First-principles data

With DFT-r2SCAN, we obtain for ordered Mg0.5Zn0.5O(11-20) (P3m1) (thickness t = 6.5 Å) a mean nearest-neighbour distance of 1.908 angstrom, a film thickness measured between the outermost atomic centers of 4.969 angstrom and a minimum nearest-neighbour distance of 1.872 angstrom.

With DFT-PBEsol, we obtain for a (110) film of Rh (about 8 Å thick, with Fe for the outermost Rh) a mean nearest-neighbour distance of 2.500 angstrom, a z_max − z_min of the atomic positions of 6.296 angstrom and a substituent–host NN distance in the slab of 2.484 angstrom.

Calculations on NbO2(110) (I41/a) (thickness t = 6.9 Å) with DFT-PBE yield a mean nearest-neighbour distance of 1.943 angstrom, a film thickness measured between the outermost atomic centers of 6.464 angstrom and a minimum nearest-neighbour distance of 1.887 angstrom.

With DFT-PBE, we obtain for a film, in (11-20) orientation, of LaCuO2 (thickness ≈ 8 Å, Al substituted for the outermost La) a mean nearest-neighbour distance of 1.928 angstrom, a z_max − z_min of the atomic positions of 4.922 angstrom and a substituent–host NN distance in the slab of 1.812 angstrom.

Calculations on a two-dimensional structure of Sn2GeSSe5 (Cm) (1-layer) with r2SCAN+D3(BJ) yield a mean nearest-neighbour distance of 2.584 angstrom, a z_max − z_min of the atomic positions of 3.225 angstrom, an a-axis length of 3.730 angstrom and a lattice parameter b of 19.28 angstrom.

With DFT-PBEsol, we obtain for Ca3CdO4(110) (P4/mmm) (thickness t = 9.5 Å) a mean nearest-neighbour distance of 2.324 angstrom, a film thickness measured between the outermost atomic centers of 7.099 angstrom and a minimum nearest-neighbour distance of 2.316 angstrom.

With DFT-PBE, we obtain for GaSb(100) (I-4m2) (thickness t = 8.3 Å) a mean nearest-neighbour distance of 2.844 angstrom, a film thickness measured between the outermost atomic centers of 5.821 angstrom and a minimum nearest-neighbour distance of 2.802 angstrom.

Calculations on Fe2Ni3(001) (Immm) (thickness t = 19.0 Å) with DFT-PBE yield a mean nearest-neighbour distance of 2.478 angstrom, a film thickness measured between the outermost atomic centers of 17.61 angstrom and a minimum nearest-neighbour distance of 2.454 angstrom.

With DFT-PBEsol, we obtain for the (11-20) surface of CSi3 (R3m) (6.6 Å film) a mean nearest-neighbour distance of 1.983 angstrom, a film thickness measured between the outermost atomic centers of 6.456 angstrom and a minimum nearest-neighbour distance of 1.828 angstrom.

Calculations on the (100) surface of SrPdZnSi2 (I-4m2) (6.4 Å film) with DFT-PBE yield a mean nearest-neighbour distance of 2.585 angstrom, a film thickness measured between the outermost atomic centers of 4.612 angstrom and a minimum nearest-neighbour distance of 2.383 angstrom.

With DFT-PBEsol, we obtain for ordered NiGe0.5Si0.5(010) (Pmc21) (thickness t = 11.3 Å) a mean nearest-neighbour distance of 2.280 angstrom, a film thickness measured between the outermost atomic centers of 9.854 angstrom and a minimum nearest-neighbour distance of 2.210 angstrom.

Calculations on the (110) surface of thortveitite-type In2Ge2O7 (C2/m) (5.3 Å film) with DFT-PBE yield a mean nearest-neighbour distance of 1.844 angstrom, a film thickness measured between the outermost atomic centers of 4.481 angstrom and a minimum nearest-neighbour distance of 1.767 angstrom.

With DFT-PBEsol, we obtain for alpha-cristobalite SiO2(100) (P41212) (thickness t = 10.1 Å) a mean nearest-neighbour distance of 1.583 angstrom, a film thickness measured between the outermost atomic centers of 9.252 angstrom and a minimum nearest-neighbour distance of 1.531 angstrom.

With DFT-PBEsol, we obtain for ordered In0.2Al0.8P0.4As0.6(11-20) (R3m) (thickness t = 4.0 Å) a mean nearest-neighbour distance of 2.368 angstrom, a film thickness measured between the outermost atomic centers of 2.939 angstrom and a minimum nearest-neighbour distance of 2.295 angstrom.

With DFT-r2SCAN, we obtain for anti-CdCl2-type Cs2O(11-20) (R-3m) (thickness t = 4.1 Å) a mean nearest-neighbour distance of 2.641 angstrom, a film thickness measured between the outermost atomic centers of 2.780 angstrom and a minimum nearest-neighbour distance of 2.641 angstrom.

Calculations on HgS(10-10) (P63mc) (thickness t = 3.6 Å) with DFT-PBEsol yield a mean nearest-neighbour distance of 2.355 angstrom, a film thickness measured between the outermost atomic centers of 3.655 angstrom and a minimum nearest-neighbour distance of 2.281 angstrom.